| crystal | space group | system | theory | result |
|---|---|---|---|---|
| kesterite Ag2ZnGeS4 | I-4 | - | AMSET without the carriers' screening of phonons (r2SCAN's bands fitted to HSE06's, with spin-orbit coupling) | fraction of electron scattering due to polar phonons in the pure crystal at 300 K 82 %; n-type power factor anisotropy at 300 K (AMSET, best-axis peak over worst-axis value at the same doping) 1.0; peak n-type thermoelectric power factor S²σ at 300 K along the most favorable axis, from AMSET 3.1 μW/(cm K²); AMSET n-type conductivity at 300 K for n = 10¹⁹ cm⁻³ 207 S/cm; electron mobility at n = 10¹⁹ cm⁻³ and 300 K (AMSET) 129 cm2/V·s |
| ThBa3Te7 | Imm2, No. 44 | - | AMSET without the carriers' screening of phonons (r2SCAN's bands fitted to HSE06's, with spin-orbit coupling) | fraction of electron scattering due to polar phonons in the pure crystal at 300 K 84 %; n-type power factor anisotropy at 300 K (AMSET, best-axis peak over worst-axis value at the same doping) 1000; peak n-type thermoelectric power factor S²σ at 300 K along the most favorable axis, from AMSET 26.2 μW/(cm K²); AMSET n-type conductivity at 300 K for n = 10¹⁹ cm⁻³ 88 S/cm; electron mobility at n = 10¹⁹ cm⁻³ and 300 K (AMSET) 55 cm2/V·s |
| GaInZnTe4 | I-4, No. 82 | - | AMSET without the carriers' screening of phonons (r2SCAN's bands fitted to HSE06's, with spin-orbit coupling) | fraction of electron scattering due to polar phonons in the pure crystal at 300 K 94 %; n-type power factor anisotropy at 300 K (AMSET, best-axis peak over worst-axis value at the same doping) 1.9; peak n-type thermoelectric power factor S²σ at 300 K along the most favorable axis, from AMSET 18.8 μW/(cm K²); AMSET n-type conductivity at 300 K for n = 10¹⁹ cm⁻³ 174 S/cm; electron mobility at n = 10¹⁹ cm⁻³ and 300 K (AMSET) 109 cm2/V·s |
| Be2C | Fm-3m, No. 225 | - | AMSET without the carriers' screening of phonons (r2SCAN's bands fitted to HSE06's, with spin-orbit coupling) | fraction of electron scattering due to polar phonons in the pure crystal at 300 K 70 %; n-type power factor anisotropy at 300 K (AMSET, best-axis peak over worst-axis value at the same doping) 1.0; peak n-type thermoelectric power factor S²σ at 300 K along the most favorable axis, from AMSET 34.9 μW/(cm K²); AMSET n-type conductivity at 300 K for n = 10¹⁹ cm⁻³ 627 S/cm; electron mobility at n = 10¹⁹ cm⁻³ and 300 K (AMSET) 391 cm2/V·s |
| Bi2OSe2 | P4/nmm, No. 129 | temperature: 300, carriers: electrons, doping: 19 | r²SCAN | fraction of electron scattering due to polar phonons in the pure crystal at 300 K 92 %; inverse electron lifetime due to polar phonons in the impurity-free crystal at 300 K 57.4 per ps; deformation potential Ξ of the conduction band 5.3 eV; high-frequency dielectric constant ε∞ used in the AMSET calculation 16.7 |
| Al2TeSe4 | I4/m | - | AMSET without the carriers' screening of phonons (r2SCAN's bands fitted to HSE06's, with spin-orbit coupling) | fraction of electron scattering due to polar phonons in the pure crystal at 300 K 95 %; n-type power factor anisotropy at 300 K (AMSET, best-axis peak over worst-axis value at the same doping) 2.2; peak n-type thermoelectric power factor S²σ at 300 K along the most favorable axis, from AMSET 8.9 μW/(cm K²); AMSET n-type conductivity at 300 K for n = 10¹⁹ cm⁻³ 31 S/cm; electron mobility at n = 10¹⁹ cm⁻³ and 300 K (AMSET) 19 cm2/V·s |
| InMg2AgTe4 | I-42m, No. 121 | - | AMSET without the carriers' screening of phonons (r2SCAN's bands fitted to HSE06's, with spin-orbit coupling) | fraction of electron scattering due to polar phonons in the pure crystal at 300 K 96 %; n-type power factor anisotropy at 300 K (AMSET, best-axis peak over worst-axis value at the same doping) 1.2; peak n-type thermoelectric power factor S²σ at 300 K along the most favorable axis, from AMSET 3.4 μW/(cm K²); AMSET n-type conductivity at 300 K for n = 10¹⁹ cm⁻³ 267 S/cm; electron mobility at n = 10¹⁹ cm⁻³ and 300 K (AMSET) 166 cm2/V·s |
| Ga4TeSe3 | P63mc | - | AMSET without the carriers' screening of phonons (r2SCAN's bands fitted to HSE06's, with spin-orbit coupling) | fraction of electron scattering due to polar phonons in the pure crystal at 300 K 94 %; n-type power factor anisotropy at 300 K (AMSET, best-axis peak over worst-axis value at the same doping) 1.9; peak n-type thermoelectric power factor S²σ at 300 K along the most favorable axis, from AMSET 8.4 μW/(cm K²); AMSET n-type conductivity at 300 K for n = 10¹⁹ cm⁻³ 381 S/cm; electron mobility at n = 10¹⁹ cm⁻³ and 300 K (AMSET) 238 cm2/V·s |
| Sb2TeS2 | R-3m, No. 166 | - | AMSET without the carriers' screening of phonons (r2SCAN's bands fitted to HSE06's, with spin-orbit coupling) | fraction of electron scattering due to polar phonons in the pure crystal at 300 K 94 %; n-type power factor anisotropy at 300 K (AMSET, best-axis peak over worst-axis value at the same doping) 4.0; peak n-type thermoelectric power factor S²σ at 300 K along the most favorable axis, from AMSET 21.6 μW/(cm K²); AMSET n-type conductivity at 300 K for n = 10¹⁹ cm⁻³ 283 S/cm; electron mobility at n = 10¹⁹ cm⁻³ and 300 K (AMSET) 177 cm2/V·s |
| NaSb3O4Cl2 | Amm2, No. 38 | - | AMSET without the carriers' screening of phonons (r2SCAN's bands fitted to HSE06's, with spin-orbit coupling) | fraction of electron scattering due to polar phonons in the pure crystal at 300 K 93 %; n-type power factor anisotropy at 300 K (AMSET, best-axis peak over worst-axis value at the same doping) 13.9; peak n-type thermoelectric power factor S²σ at 300 K along the most favorable axis, from AMSET 2.1 μW/(cm K²); AMSET n-type conductivity at 300 K for n = 10¹⁹ cm⁻³ 23 S/cm; electron mobility at n = 10¹⁹ cm⁻³ and 300 K (AMSET) 15 cm2/V·s |
| ScAgSe2 | P-3m1, No. 164 | - | AMSET without the carriers' screening of phonons (r2SCAN's bands fitted to HSE06's, with spin-orbit coupling) | fraction of electron scattering due to polar phonons in the pure crystal at 300 K 99 %; n-type power factor anisotropy at 300 K (AMSET, best-axis peak over worst-axis value at the same doping) 2.9; peak n-type thermoelectric power factor S²σ at 300 K along the most favorable axis, from AMSET 14.4 μW/(cm K²); AMSET n-type conductivity at 300 K for n = 10¹⁹ cm⁻³ 43 S/cm; electron mobility at n = 10¹⁹ cm⁻³ and 300 K (AMSET) 27 cm2/V·s |
| CuLa3O6 | P2/m, No. 10 | - | AMSET without the carriers' screening of phonons (r2SCAN's bands fitted to HSE06's, with spin-orbit coupling) | fraction of electron scattering due to polar phonons in the pure crystal at 300 K 97 %; n-type power factor anisotropy at 300 K (AMSET, best-axis peak over worst-axis value at the same doping) 126.6; peak n-type thermoelectric power factor S²σ at 300 K along the most favorable axis, from AMSET 5.7 μW/(cm K²); AMSET n-type conductivity at 300 K for n = 10¹⁹ cm⁻³ 11 S/cm; electron mobility at n = 10¹⁹ cm⁻³ and 300 K (AMSET) 7 cm2/V·s |
| OsSbTe | P21/c, No. 14 | - | AMSET without the carriers' screening of phonons (r2SCAN's bands fitted to HSE06's, with spin-orbit coupling) | fraction of electron scattering due to polar phonons in the pure crystal at 300 K 76 %; n-type power factor anisotropy at 300 K (AMSET, best-axis peak over worst-axis value at the same doping) 1.9; peak n-type thermoelectric power factor S²σ at 300 K along the most favorable axis, from AMSET 23.9 μW/(cm K²); AMSET n-type conductivity at 300 K for n = 10¹⁹ cm⁻³ 34 S/cm; electron mobility at n = 10¹⁹ cm⁻³ and 300 K (AMSET) 21 cm2/V·s |
| SiTe | Cmc21, No. 36 | - | AMSET without the carriers' screening of phonons (r2SCAN's bands fitted to HSE06's, with spin-orbit coupling) | fraction of electron scattering due to polar phonons in the pure crystal at 300 K 79 %; n-type power factor anisotropy at 300 K (AMSET, best-axis peak over worst-axis value at the same doping) 3.1; peak n-type thermoelectric power factor S²σ at 300 K along the most favorable axis, from AMSET 24.1 μW/(cm K²); AMSET n-type conductivity at 300 K for n = 10¹⁹ cm⁻³ 238 S/cm; electron mobility at n = 10¹⁹ cm⁻³ and 300 K (AMSET) 149 cm2/V·s |
| GaAgTeS | Cc, No. 9 | - | AMSET without the carriers' screening of phonons (r2SCAN's bands fitted to HSE06's, with spin-orbit coupling) | fraction of electron scattering due to polar phonons in the pure crystal at 300 K 92 %; n-type power factor anisotropy at 300 K (AMSET, best-axis peak over worst-axis value at the same doping) 1.1; peak n-type thermoelectric power factor S²σ at 300 K along the most favorable axis, from AMSET 4.3 μW/(cm K²); AMSET n-type conductivity at 300 K for n = 10¹⁹ cm⁻³ 381 S/cm; electron mobility at n = 10¹⁹ cm⁻³ and 300 K (AMSET) 238 cm2/V·s |
| rock-salt BaPo | - | - | AMSET without the carriers' screening of phonons (r2SCAN's bands fitted to HSE06's, with spin-orbit coupling) | fraction of electron scattering due to polar phonons in the pure crystal at 300 K 99 %; n-type power factor anisotropy at 300 K (AMSET, best-axis peak over worst-axis value at the same doping) 1.0; peak n-type thermoelectric power factor S²σ at 300 K along the most favorable axis, from AMSET 6.6 μW/(cm K²); AMSET n-type conductivity at 300 K for n = 10¹⁹ cm⁻³ 50 S/cm; electron mobility at n = 10¹⁹ cm⁻³ and 300 K (AMSET) 31 cm2/V·s |